Simulation summary

According to r²SCAN, Li6Mn2O5 (space group P-1) has a maximum local magnetic moment of 3.77 Bohr magnetons, a magnetization of 0.00 T and a lowest energy among non-FM spin configurations, referenced to FM of -195 meV per magnetic atom.
According to r2SCAN+rVV10, MnTlP (space group P4/nmm) has a net magnetic moment μ of 0.00 μB/atom.